Calculated properties

We ran r²SCAN on a (210) slab of HfTi6Mn8Al in Pm-3m and found that its surface energy is 1.82 J/m².

We ran r2SCAN+U on Ni2WO6 in C2/c and found that its volume is 11.9 Å³ per atom.

When a (111) slab of Mn2MoF7 in C2 is calculated with r2SCAN+U, the surface energy is 0.61 J/m².

When Cs2PtI4Cl2 in C2/m is calculated with r²SCAN, the density is 4.81 g/cm³, the energy above competing phases is 20 meV/atom and the cohesive energy is 2.77 eV/atom.

When the (102) surface of Rh2BeAl in P4/mmm is calculated with r²SCAN, the work function is 4.81 eV.

We ran r²SCAN on Ni4Pt3 in R3 and found that its density is 15.12 g/cm³, its energy above competing phases is 49 meV/atom, its cohesive energy is 5.16 eV/atom and its states at Fermi level is 1.13 per eV per atom.

When LaGaTe3 in Pnma is calculated with r2SCAN+rVV10, the net moment is 0.00 μB per atom.

When MgSiTeO5 in P2_12_12_1 is calculated with r2SCAN+rVV10, the energy of formation is -2.26 eV per atom.

When Y6CN2 in C2/m is calculated with r2SCAN+rVV10, the net moment is 0.00 μB per atom.

When MgPdV2O6 in P1 is calculated with r²SCAN, the largest atomic moment is 0.70 μB, the magnetisation is 0.00 T and the lead of parallel spins over the best other order is -4 meV per magnetic atom.

We ran HSE06 with spin-orbit coupling on PdSiS3 in Pmma and found that its calculated band gap is 1.30 eV.

We ran the learned potential PET-MAD, at its own relaxed structure and not DFT's on Sr2Y2O5 in P2_1/m and found that its volume in a learned potential, at its own relaxed structure is 15.78 Å³ per atom, its formation energy in a learned potential, at its own relaxed structures is -3.375 eV per atom and its energy above rivals in a learned potential, at its own relaxed structures is 125 meV per atom.

When a (110) slab of Co2ZrGe in Fm-3m is calculated with r²SCAN, the work function is 3.96 eV.

When MgAl2Te4 in I-4 is calculated with r2SCAN+rVV10, the volume is 32.2 Å³ per atom.

We ran r2SCAN+rVV10 on Ni3CuGe4 in Pm and found that its shear modulus is 40 GPa and its Young's modulus is 107 GPa.

When Na2TeI6 in Fddd is calculated with r2SCAN+rVV10, the density is 4.41 g/cm³, the energy above competing phases is 10 meV/atom and the cohesive energy is 2.22 eV/atom.